We ran r2SCAN+rVV10 on a free-standing (001) film of 6 cation layers cut from tetragonal (P42/nmc) HfO2 (indexed on a 3.6 × 3.6 × 5.2 Å cell, at +3% biaxial strain, bare, held to its symmetry) (remark: not checked against measurements; keeps its phase only while its symmetry is held; the k-mesh can miss a band edge) and found that its energy from the valence band maximum to the vacuum level (average of both surfaces) is 7.29 eV, its electron affinity χ (two-surface average) is 3.34 eV and its calculated E<sub>g</sub> (counting any surface states) is 3.95 eV.
When chlorine on the carbon site neighboring vanadium on the silicon site in 4H-CSi (No. 186) (4H polytype, charge -1, Cs symmetry, atom: the defect's Cl, with 3 Si and 1 V as neighbours) is calculated with RPBE at r2SCAN's lattice, the highest local vibrational mode (LVM) frequency with only this atom allowed to move is 293 cm^-1.
We ran PBEsol ΔSCF on r2SCAN+rVV10 geometries on a C atom (in C10H14IrO4; bonded to O and 2 C; C-O 1.25 Å, C-C 1.42 to 1.51 Å; one of 2 alike) of the adsorbed product of the step O-H* + Ir(acac)3 → O-Ir(acac)2* + Hacac on hydroxylated α-Al2O3(0001), with 15.3 bridging OH per nm² (coverage 0.73 per nm²) (remark: its lab check passed, but had no case like this; the product may have lower forms) and found that its binding energy E<sub>b</sub> of the carbon 1s level with respect to the vacuum level of the surface without adsorbates (calibrated to one measured line) is 290.37 eV.
When gaseous CHBr (name: bromomethylene) is calculated with ωB97M-V//ωB97X-D3(BJ) (remark: a ground state's spin is unsure), the multiplicity of the most stable spin state is 1.
When the reaction TaCl<sub>4</sub>I(g) + e⁻ → TaCl<sub>4</sub>⁺(g) + I(g) + 2e⁻ is calculated with r2SCAN-D4//ωB97X-D3(BJ) (remark: not checked against measurements), the thermodynamic threshold energy at 0 K is 9.29 eV.
When the bismuth–germanium complex (Bi<sub>Si</sub>–Ge<sub>Si</sub>) in Si (charge +1, atom: Bi with 3 Si at 2.62 Å and 1 Ge at 2.66 Å, part of the defect) is calculated with PBEsol ΔSCF on r2SCAN geometries (remark: such values missed their lab check, which had only other elements; one k-point can split like atoms by about 0.3 eV; the frozen core may make Bi's shifts too large), the ΔE<sub>B</sub>(Bi 4f) relative to Bi_Si (q = +1) is -0.03 eV.
We ran ωB97X-D3(BJ) on the gas-phase reaction of Ru(dmbd)(CO)<sub>2</sub> with SiH<sub>2</sub>Cl<sub>2</sub> yielding Ru(SiH<sub>2</sub>Cl)(dmbd)Cl(CO)<sub>2</sub> via oxidative addition (dmbd: 2,3-dimethylbutadiene) and found that its r(Si···Cl) in the product (cleaved bond) is 2.82 angstrom, its Mayer's bond order for the ruptured silicon-chlorine bond in the reaction product is 0.12, its product Ru-Si bond length (bond formed by the reaction) is 2.36 angstrom, its Mayer bond order of the product's new ruthenium–silicon bond is 0.84, its product Ru-Cl bond length (bond formed by the reaction) is 2.44 angstrom and its Mayer bond order of the product's new ruthenium–chlorine bond is 0.80.
When an In atom (bonded to 5 O; to 6 O without the defect; 2.22 Å from the defect) at an O vacancy (charge +2; the missing O was bonded to 3 In and 1 Ga; nearest metals In at 2.2 Å, In at 2.4 Å, Ga at 2.6 Å, In at 2.8 Å and In at 3.8 Å) in non-crystalline In–Ga–Zn oxide with [In]:[Ga]:[Zn] = 4:1:1 is calculated with HSE06 on r2SCAN geometries (remark: such values missed their lab check, which had only other elements; a learned potential made the glass; the sign means little, as η is near 1), the nuclear quadrupole interaction constant C_Q(¹¹⁵In) is 141 MHz.